{"compound": "In3AlSbP2As", "space_group": "Ima2", "system": "-1% biaxial strain in the (001) plane", "method": "DFT-PBEsol", "average volume per atom [Å³ per atom]": 26.6}
{"compound": "Sc3 Te4", "space_group": "C2/m", "method": "DFT-PBEsol", "average volume per atom [Å³ per atom]": 27.6}
{"compound": "CsClF6", "space_group": "R-3m", "method": "DFT-HSE06", "average volume per atom [Å³ per atom]": 18.8}
{"compound": "Au2 Cu3 Pd3", "space_group": "Cmmm", "method": "SevenNet-l3i5 (machine-learned potential)", "average volume per atom [Å³ per atom]": 14.8}
{"compound": "C3 Ge3 Si4", "space_group": "Cm", "system": "P = 16 GPa", "method": "DFT-r2SCAN", "average volume per atom [Å³ per atom]": 12.7}
{"compound": "F3 In1 Ta1", "space_group": "Pm-3m", "method": "DFT (LDA)", "remark": "doubtful: a missing or small moment may come from starting with too little spin, or none", "average volume per atom [Å³ per atom]": 14.7}
{"compound": "Mo4 Ta1 Ti1", "space_group": "Cmmm", "method": "DFT-PBEsol", "average volume per atom [Å³ per atom]": 15.7}
{"compound": "Hf1 Ni3 P4 Pd1 Ti2", "space_group": "Pm", "system": "P = 4 GPa", "method": "DFT-PBEsol", "average volume per atom [Å³ per atom]": 13.6}
{"compound": "LaYIr2Zn", "space_group": "Pmmn", "system": "at 3 GPa", "method": "DFT-PBEsol", "average volume per atom [Å³ per atom]": 19.9}
{"compound": "N1 Ta3 Zn1", "space_group": "Cmcm", "system": "P = 2 GPa", "method": "DFT-HSE06", "average volume per atom [Å³ per atom]": 14.0}
{"compound": "Mo1 Ni5", "space_group": "P-62m", "system": "P = 15 GPa", "method": "OFR2", "average volume per atom [Å³ per atom]": 10.5}
{"compound": "C3 Ge4 Si6 Sn1", "space_group": "Cm", "system": "uniaxial strain ε = -0.75% along [100]", "method": "PET-OMat-S (machine-learned potential)", "average volume per atom [Å³ per atom]": 16.6}
{"compound": "Ga1 In3 P2 Sb2", "space_group": "Pm", "method": "DFT-r2SCAN", "average volume per atom [Å³ per atom]": 28.9}
{"compound": "Rb2KCu3P2", "space_group": "R-3m", "method": "DFT-HSE06", "average volume per atom [Å³ per atom]": 25.8}
{"compound": "Mn2 Ni3 Pt2", "space_group": "Cmmm", "method": "DFT-PBEsol", "average volume per atom [Å³ per atom]": 11.9}
{"compound": "Be1 Cd3 Mg2 Te6", "space_group": "P3m1", "system": "-1% equibiaxial strain in (0001)", "method": "DFT-r2SCAN", "average volume per atom [Å³ per atom]": 32.3}